DFT results

Calculations on a surface Ti atom (bonded to 9 Ti, and to N of the adsorbate; level with the adsorbate-free surface's top heavy atom; one of 2 alike) beside the adsorbed product of the step NH3 → NH2* + H* (NH3 dissociates at a bond to H) on clean (0001) surface of titanium (areal coverage of 0.84 per square nanometer) with RPBE ΔSCF on r2SCAN+rVV10 geometries (remark: its lab check passed, but had no case like this; the product may have lower forms) yield a Ti 2p3/2 core-level binding energy (CLBE, Fermi-level reference, aligned to one measured peak) of 453.77 eV and a Ti 2p3/2 chemical shift referenced to the substrate's own Ti 2p3/2 line of 0.03 eV.
With r2SCAN ΔSCF on r2SCAN+rVV10 geometries, we obtain for a surface Ti atom (bonded to 5 N, and to Cl of the adsorbate; level with the adsorbate-free surface's top heavy atom; one of 4 alike) beside intact adsorbed WCl5 on bare TiN (100) substrate (areal coverage of 0.86 per square nanometer) (remark: its lab check passed, but had no case like this; its calibration, in a metal, may not carry over) a Ti 2p3/2 core-level binding energy (CLBE, Fermi-level reference, aligned to one measured peak) of 454.93 eV.
Calculations on a Ti atom (bonded to 5 N at 1.99 to 2.17 Å and 1 Cl at 2.69 Å; bonded to the added Cl; in the electrode's outer plane against the amorphous HfO2) at Cl on O's site (2.4 Å into the amorphous HfO2 from the electrode's outer plane) in a stack of MIM capacitor with TiN(001) electrodes, amorphous HfO2 and amorphous SiO2 dielectrics and 1.7 added O per nm² with LAK ΔSCF on r2SCAN geometries (remark: atoms' shifts narrowly missed their lab check; one small model of the interface; the stack has a lower, rebuilt form; includes a wider rearrangement of the stack) yield a Ti 2p3/2 XPS peak position in binding energy (EF = 0, calibrated to one measured peak) of 455.02 eV and an EB(Ti 2p) − mean EB(Ti 2p, defect-free electrode interior) of 0.02 eV.
Calculations on a Ti atom (in C4H12N2Ti; bonded to 2 N, and to 2 O of the surface) of the adsorbed product of the step O-H* + O-Ti(NMe2)3* → (O)2Ti(NMe2)2* + HNMe2 (earlier: Ti(NMe2)4 binds at O-H and loses NMe2 as HNMe2) on hydroxylated hexagonal La2O3(0001) with a surface OH concentration of 10.0 × 10¹⁴ cm⁻² (areal coverage of 0.83 per square nanometer) with PBEsol ΔSCF on r2SCAN+rVV10 geometries (remark: its lab check passed, but had no case like this; one of several forms of this termination; the surface is metastable, as it has a lower form; its calibration, in a metal, may not carry over; the product may have lower forms; a little less sure, as it converged slowly; less sure for a transition metal in a compound) yield a BE(Ti 2p3/2) relative to E_vac of the surface prior to adsorption (single-line experimental calibration) of 459.30 eV.